DFT results

Q: What does r²SCAN give for Ba2HfSnO6 (space group P4/mmm)?
A: The volume is 14.3 Å³/atom.

Task: estimate the r²SCAN result for Tl2Sn3Se4 (space group Cm).
Answer: volume 29.3 Å³/atom

Task: estimate the r²SCAN result for Mn3SiC (space group R-3m).
Answer: maximum local moment m_max 2.78 μ_B, μ_0M_s 0.00 T, magnitude of the spin polarization at the Fermi level 0.0 % and energy advantage of parallel spin alignment over the best alternative arrangement -117 meV per magnetic atom

Q: What does r²SCAN give for Li2MgS2 (space group P4_2/nmc)?
A: The heat of formation is -1.52 eV/atom.

Q: What does PBE against the same mixture give for Ba2(BO3)(NO3) (space group Pmmn) (compare: mixture)?
A: The ΔE_PBE vs. competing-phase mixture is 82 meV per atom.

Q: What does r²SCAN+U give for LiCaFeF6 (space group P312)?
A: The volume is 12.3 Å³/atom.

Q: What does r²SCAN give for Cs2HgSn (space group P1)?
A: The magnetic moment per atom is 0.00 μB per atom.

Task: estimate the r²SCAN+U result for LiCuVF7 (space group C2).
Answer: maximum local moment m_max 0.77 μ_B, μ_0M_s 0.00 T and energy advantage of parallel spin alignment over the best alternative arrangement -25 meV per magnetic atom

Task: estimate the r²SCAN+U result for CrTcF6 (space group I4/mmm).
Answer: D_calc 3.40 g cm⁻³

Task: estimate the r²SCAN result for ordered Cs0.5Rb0.5Se0.25S0.75 (space group Pmm2).
Answer: magnetic moment per atom 0.00 μB per atom

Task: estimate the r²SCANh result for RbSbO3 (space group Pm-3m).
Answer: magnetic moment per atom 0.00 μB per atom

Task: estimate the r²SCAN+rVV10 result for GdPtCu2Zn2 (space group Imm2) (element: Gd).
Answer: principal component of the electric field gradient at the gadolinium nucleus 2.61 10²¹ V/m², field-gradient asymmetry (Vxx − Vyy)/Vzz at the Gd nucleus 0.95, quadrupole coupling of ¹⁵⁵Gd 80.30 MHz and quadrupole resonance frequency of ¹⁵⁵Gd 45.80 MHz

Task: estimate the r²SCAN+rVV10 result for Ba4SnS5 (space group I4).
Answer: heat of formation -2.04 eV/atom

Task: estimate the r²SCAN+rVV10 result for K2LuTe2Cl (space group P6_3/mmc).
Answer: D_calc 4.58 g cm⁻³ and E_coh 3.91 eV/atom

Task: estimate the r²SCAN+U result for Cu2Mn3F10 (space group P-1).
Answer: D_calc 4.21 g cm⁻³ and energy above the convex hull of competing phases 46 meV per atom

Task: estimate the r²SCAN result for Be2(PO4)F (space group P2_1).
Answer: volume 10.3 Å³/atom